YVF6 (Fm-3m, no. 225) by r²SCAN+U -> C11 239 GPa, C12 19.8 GPa, C44 14.9 GPa
Ca2Ga2Sn (Cmmm) by r²SCAN -> Ca-3d N(EF) per eV per Ca atom 0.30, Ga-4s N(EF) per eV per Ga atom 0.052, Ga-4p N(EF) per eV per Ga atom 0.38, Sn-5s N(EF) per eV per Sn atom 0.068, Sn-5p N(EF) per eV per Sn atom 0.38
Ti5Cr7 (P-3m1, no. 164) by r²SCAN -> Cr–Cr nearest-neighbor distance 2.37 Å, Ti–Cr nearest-neighbor distance 2.53 Å, Ti–Ti nearest-neighbor distance 2.87 Å
Hf2RuAu6 (C2/m, no. 12) by r²SCAN -> magnitude of e²qQ/h at the Ru site 107 MHz, highest Ru NQR frequency 29.9 MHz
HfZrAs (P-62m, no. 189) by r²SCAN -> density of states at the Fermi energy including spin-orbit interaction 0.62 per eV per atom
Rb2WS4 (rubidium tetrathiotungstate) (Pnma, no. 62) by r²SCAN+rVV10 -> C11 35.9 GPa, C12 9.8 GPa, C13 11.9 GPa, C22 39.6 GPa, C23 8.5 GPa, C33 34.4 GPa
CaLa5In3 (P-62m, no. 189) by r²SCAN -> formation energy -0.52 eV atom⁻¹
HfNi4Ag (F-43m, no. 216) by r²SCAN -> atomic volume 12.8 Å^3/atom
Lu2RuRh (Fm-3m, no. 225) by r²SCAN -> Im ε_inter at ħω = 3 eV 7.5, Im ε_inter at ħω = 5 eV 15
Ba2LaPd4Sn3 (P-4m2, no. 115) by r²SCAN -> width of the photon-energy range with hyperbolic dispersion 0.00 eV, average interband ε₂ between 800 and 2500 nm 29
CsMnP4O12 (P2_1, no. 4) by r²SCAN+U -> avg. Bader charge (Cs) 0.93 e, avg. Bader charge (Mn) 1.98 e, avg. Bader charge (P) 3.87 e, avg. Bader charge (O) -1.53 e
Rb2Cu3PdF12 (R-3m, no. 166) by HSE -> theoretical band gap 3.15 eV